formula & space group & system & method & result \\
\hline
ordered Hf0.25Zr0.75N & C2/m & carbon-on-nitrogen substitution (C_N) (next to 1 Hf and 5 Zr), 12.5% C-doped & DFT-r2SCAN & lattice constant a 10.75 Å; lattice constant b 3.239 Å; lattice constant c 5.624 Å; mean distance from the doped site to its 6 nearest neighbours 2.272 Å; change in volume per atom 1.070 % \\
intermetallic SrPt3Ga2 & P6/mmm & - & DFT-r2SCAN & lattice constant a 5.674 Å; lattice constant c 3.950 Å; density 12.25 g/cm³; mean distance to the nearest neighbour 2.684 Å; mean distance from Sr to its 18 nearest neighbours 3.397 Å \\